| compound | space group | system | functional | remark | result |
|---|---|---|---|---|---|
| tungsten on the gallium site with added hydrogen near the interface of a-SiO2 on a-InGaZnO4 | - | 2.7 Å into the a-InGaZnO4 from interface 1 | HSE06 | one site in one model; the passivant doesn't stay bonded at the defect; its depth differs with its charge | net spin moment (charge state +4) 0.00 μB |
| gas-phase dissociative ionization e⁻ + Se(NH2)(NEtMe) → Se(NH2) + NEtMe⁺ (rearranged) + 2 e⁻ | - | - | r2SCAN-D4//ωB97X-D3(BJ) | not checked against measurements | thermochemical threshold energy at 0 K 7.07 eV |
| β-trisilicon tetranitride | - | P incorporated on the Si sublattice, defect charge of +1 | PBEsol | - | distance from P to N (the 4 nearest N) 1.66 Å; stretching force constant between P and N (the 4 nearest N) 17.4 eV/Å² |
| silicon (space group Fd-3m) substitutionally doped with antimony to 2.3×10²⁰ atoms/cm³ (0.463 atomic percent) | - | without spin-orbit coupling, periodic arrangement of neutral dopant atoms, undoped bulk r2SCAN cell dimensions | TASK on r2SCAN geometries | not checked against measurements | Fermi level above the conduction band edge (undoped host with as many electrons in jellium) 0.123 eV |
| reaction CH3CH2OH* + O* → CH3CH2O* + OH* on the Ru(0001) surface | - | - | rev-vdW-DF2 | - | O-H distance in the transition state (breaking bond) 1.28 Å; H-O distance in the transition state (forming bond) 1.17 Å; magnitude of the transition state's imaginary frequency (rigid slab) 783 cm-1; net Bader charge on the adsorbate in the transition state -0.91 e; zero-point correction to the forward barrier -0.15 eV |
| S segregated to the coincidence interface between Cu(111) and Al-terminated wurtzite AlN(0001) | - | interfacial solute density of one atom per 0.72 nm², 13:9 surface cells in coincidence at 13.9°, AlN side strained by -2.2% and -2.2% | PBEsol | the same calculation in r2SCAN missed its lab check; an idealized interface, with no sites tried inside the AlN; the conductor would break within itself first | Rice-Wang change in the work of separation per solute atom (negative if embrittling) (solute on the Cu fracture surface) -0.84 eV |
| reaction MnI(CO)3(g) + e⁻ → Mn(CO)3(g) + I⁻(g) | - | - | PBE0-D3(BJ)//ωB97X-D3(BJ) | not checked against measurements; the double hybrid and the other functionals disagree; a ground state's spin is unsure | thermochemical threshold energy at 0 K -0.25 eV |
| Cu(111) surface reaction iPr-MeAMD(ad) + H2O(ad) → H(iPr-MeAMD)(ad) + OH(ad) | - | HiPr-amd: N,N'-diisopropylacetamidine, iPr-amd: N,N'-diisopropylacetamidinate | r2SCAN+rVV10//rev-vdW-DF2 | the same calculation in rev-vdW-DF2 missed its lab check | activation barrier from the separately adsorbed reactants 0.11 eV |
| YAG (Y3Al5O12) | Ia-3d | Zr on Y's site | G₀W₀@r2SCAN + r2SCAN relaxation energies | less sure for a partly filled d or f shell; the host's gap may be too narrow; not converged with the cell's size; not checked against measurements | transition level above valence band (+1/0) 5.54 eV |
| clean Mo(110) surface after uptake of 3.6 S atoms/nm² | - | reaction H2S(g) → S(surface) + H2(g), periodic surface cell, 0.84 nm² in area | RPBE//r2SCAN+rVV10 | r2SCAN+rVV10 missed its lab check | mean reaction energy (from zero up to this coverage) -2.64 eV |
| InGaZnO4 (amorphous, low density, 4.75 g/cm³) | - | O atom (bonded to 2 In, 1 Ga and 1 Zn; 3.37 Å from the defect) at an O vacancy holding one H (charge +1; as H on metal; the missing O was bonded to 2 In and 1 Ga; nearest metals Ga at 1.9 Å, In at 2.4 Å, In at 2.9 Å, Zn at 3.3 Å and Zn at 4.0 Å) | r2SCAN | not checked against measurements; a learned potential made the glass; without the cell's charged background, about 0.2 eV higher per unit of positive charge; with the core hole its sign may differ | initial-state O 1s binding-energy shift (relative to its element's mean in the defect-free film) 0.00 eV; initial-state O 1s binding-energy shift (relative to the same atom without the defect) -0.28 eV |
| an isolated pair of neutral Li and Cl atoms | - | lowest electronic state found, relative to the separate atoms | scalar-relativistic LDA | not checked against measurements | interaction energy (0.6 Å apart) 95.50 eV; interaction energy (0.7 Å apart) 59.83 eV; interaction energy (0.8 Å apart) 40.28 eV; interaction energy (0.9 Å apart) 27.93 eV; interaction energy (1 Å apart) 18.41 eV; interaction energy (1.1 Å apart) 10.95 eV |
| t-phase Hf0.5Zr0.5O2 (space group P42/nmc) with 3.12 cation% C | - | fully relaxed Zr16Hf15CO64 supercell, one special quasi-random structure | PBEsol | the same calculation in r2SCAN+rVV10 missed its lab check; the tetragonal cell is distorted, and is tetragonal only on average | energy relative to the polar Pca21 phase 37.4 meV per formula unit |
| NH adlayer on the Si-terminated Mo5Si3 (110) facet | - | slab area 1.01 × 10⁻¹⁴ cm² per cell | RPBE//rev-vdW-DF2 | not checked against measurements; the surface itself rearranges; at best metastable in rev-vdW-DF2 | mean formation energy per adsorbate (19.9 per nm², against NH3(g) and H2(g)) 0.71 eV |
| InGaZnO4:H (R3m) at a doping concentration of 7.7×10²⁰ cm⁻³ (1.56% of O replaced) | - | crystal with Ga and Zn in separate layers, periodic array of neutral dopants, site beside 1 Ga and 3 Zn, at the undoped r2SCAN lattice, no spin-orbit coupling | LAK on r2SCAN geometries | the same calculation in HSE06 missed its lab check | optical effective mass of the electrons 0.433 m_e; unscreened plasma energy 1.56 eV |
| aqueous cleavage of the Si-N bond of Si(NH2)2(OH)-NHSiH3 (a cluster model of silicon nitride) by water (helped by acetic acid) | - | extra explicit waters: 3, etchant: 1 M, mechanism: associative | ωB97M-V/C-PCM//B3LYP-D4 | this method missed its lab check; in ωB97M-V/SMD it lies below a neighboring minimum, so is no barrier from that side | Gibbs energy of the second transition state relative to the separated reactants (H transfer, 25 °C) 20.8 kJ/mol; Gibbs energy of the fifth transition state relative to the separated reactants (H transfer, 25 °C) -6.6 kJ/mol |
| bare Co(0001) | - | surface Co atom (bonded to H and 9 Co; level with the adsorbate-free surface's top heavy atom; one of 2 alike) beside reacted H2 (split into 2 × H (on Co)), coverage 1.19 per nm² | PBEsol ΔSCF on r2SCAN+rVV10 geometries | its calibration, in a metal, may not carry over; other products may be lower; about the mean of a spin-split line | core-level Co 2p3/2 binding energy (from the Fermi level, calibrated to one measured line) 778.23 eV |
| BaNb4O6 | P4/mmm | r2SCAN structure | r2SCAN + Boltzmann transport with a constant mean free path | not checked against measurements | transverse orbital magnetoresistance Δρ/ρ (averaged over three axes, with field times mean free path at 100 T nm) 1.2 %; transverse orbital magnetoresistance Δρ/ρ (averaged over three axes, with field times mean free path at 1000 T nm) 28 %; longitudinal orbital magnetoresistance Δρ/ρ (averaged over three axes, with field times mean free path at 100 T nm) 0.68 %; longitudinal orbital magnetoresistance Δρ/ρ (averaged over three axes, with field times mean free path at 1000 T nm) 8.4 % |
| gas-phase reaction Pt(CH3)3Cp → Pt(CH3)Cp + C2H6 | - | - | PBE0-D3(BJ) | - | magnitude of the transition state's imaginary frequency 560 cm-1; shortest Pt-C distance in the transition state (breaking bond) 2.193 Å; longest Pt-C distance in the transition state (breaking bond) 2.237 Å; C-C distance in the transition state (forming bond) 1.861 Å |
| gas-phase reaction Al(Me-amd)Cl2 → Al(CH3NC(CH3)NCH2)Cl2 + H | - | Me-amd: N,N'-dimethylacetamidinate | RPBE//PBE0-D3(BJ) | not checked against measurements | reaction enthalpy at 298 K 335.8 kJ/mol |
| 4H-carborundum | - | Mg–O complex (Mg_Si–O_i), 4H polytype, charge -2, C1 symmetry, further mode above the host's phonon bands: the only one, largest on a C with 3 Si and 1 Mg as neighbours | r2SCAN | - | harmonic wavenumber 978 cm-1 |
| gas-phase reaction InMe2(NH2) → InMe(NH2) + Me | - | - | ωB97M-V//PBE0-D3(BJ) | not checked against measurements | bond dissociation enthalpy at 298 K 272.8 kJ/mol; Gibbs energy of reaction at 298 K and 1 bar 226 kJ/mol; Gibbs energy of reaction at 500 K and 1 bar 191 kJ/mol; Gibbs energy of reaction at 700 K and 1 bar 157 kJ/mol |
| gas-phase reaction Al(C2H5)Br2 → AlHBr2 + C2H4 | - | - | optB88-vdW//PBE0-D3(BJ) | the same calculation in ωB97M-V missed its lab check | reaction enthalpy at 298 K 120.4 kJ/mol |
| Al(CH3)3Cl* + RhCl2* -> Al(CH3)2Cl* + Rh(CH3)Cl2* on Al/Rh-terminated RhAl (110) | - | - | r2SCAN+rVV10//rev-vdW-DF2 | this method puts whole depositions too far uphill; a pose with a barely broken bond is lower | reaction energy (each species adsorbed separately) -0.36 eV |
| gaseous AlH2(NEt2) | - | name: (diethylamido)dihydridoaluminium | B2GP-PLYP-D3(BJ)//ωB97X-D3(BJ) | - | vertical ionization energy 8.36 eV |
| the reaction RhH(PF3)3* → RhH(PF3)2* + PF3* on Rh(111) | - | - | rev-vdW-DF2 | this method puts whole depositions too far uphill; a bond is so stretched that an adsorbate may be little more than its pieces; a ligand is bound by another atom than usual | reaction energy (each species adsorbed separately) -0.58 eV |
| gaseous Hf(MeCp) | - | name: (methylcyclopentadienyl)hafnium | binary-encounter-Bethe (BEB) theory on Hartree-Fock orbitals with an ωB97M-V threshold | not checked against measurements; its ionization threshold is unsure; Hartree-Fock's electronic state may differ from DFT's | total electron-impact ionization cross section at 50 eV 18.9 Å²; total electron-impact ionization cross section at 70 eV 19.3 Å²; total electron-impact ionization cross section at 100 eV 18.2 Å²; total electron-impact ionization cross section at 200 eV 14.0 Å²; total electron-impact ionization cross section at 500 eV 8.08 Å²; total electron-impact ionization cross section at 1000 eV 4.86 Å² |
| CH3NH* → CH2NH* + H* on the Si-terminated TaSi2(10-12) surface | - | - | harmonic transition-state theory on optB88-vdW//rev-vdW-DF2 | the same calculation in rev-vdW-DF2 missed its lab check on barriers | log10 of the forward rate constant in s⁻¹ (200 °C) -3.5; log10 of the forward rate constant in s⁻¹ (300 °C) -0.7; log10 of the forward rate constant in s⁻¹ (400 °C) 1.3 |
| amorphous In-Ga oxide (In:Ga = 3:1) | - | In atom (with a share of the trapped electrons; neighbours O at 2.16, 2.26, 2.29 and 2.44 Å; nearest metal Ga at 2.71 Å; 1.89 Å from the defect) at an O vacancy (charge 0; the missing O was bonded to 1 In and 2 Ga; nearest metals Ga at 1.5 Å, In at 1.9 Å, Ga at 2.4 Å, Ga at 2.7 Å and Ga at 3.5 Å) | r2SCAN | a learned potential made the glass | gain of s electrons in the atom's sphere (relative to the same atom without the defect) 0.12 |
| reaction 3 Rh(acac)(CO)2(g) + 8 SiH3Cl(g) → Rh3Si4(s) + 3 CH3CCH(g) + 4 SiCl2(g) + 3 CH2CO(g) + 6 CO(g) + 21/2 H2(g) + 3 H2O(g) | - | acac: acetylacetonate | RPBE//rev-vdW-DF2 | this method missed its lab check, putting depositions too far uphill | electronic reaction energy 12.16 eV; reaction free energy with each gas at 1 bar (200 °C) -1.49 eV; reaction free energy with each gas at 1 bar (300 °C) -4.06 eV; reaction free energy with each gas at 1 bar (400 °C) -6.62 eV |
| hexagonal molybdenum monophosphide | P-6m2, No. 187 | Ru interstitial migration | optB86b-vdW on r2SCAN geometries | not checked against measurements | migration barrier (within the (001) plane) 1.51 eV; migration barrier (in all three dimensions) 1.68 eV; solution energy at the highest saddle (against bulk Ru) 6.98 eV |
| amorphous indium gallium zinc oxide with an atomic ratio of In:Ga:Zn = 3:2:1 | - | In atom (neighbours O at 2.04, 2.06, 2.11, 2.22 and 2.36 Å; nearest metal Ga at 3.17 Å; 2.56 Å from the defect) at an O vacancy (charge +1; the missing O was bonded to 1 In, 1 Ga and 1 Zn; nearest metals Ga at 1.9 Å, Zn at 2.5 Å, In at 2.6 Å, In at 3.1 Å and Ga at 3.4 Å) | r2SCAN | not checked against measurements; a learned potential made the glass; it may ionize in a larger cell; this method's Ga and In couplings were 30 to 70% too small in two measured radicals; the isotropic part lacks core polarization; this form is never the stable one in HSE06 | isotropic ¹¹⁵In hyperfine coupling 114 MHz; principal ¹¹⁵In hyperfine value (smallest in size) 112 MHz; principal ¹¹⁵In hyperfine value (middle in size) 112 MHz; principal ¹¹⁵In hyperfine value (largest in size) 118 MHz |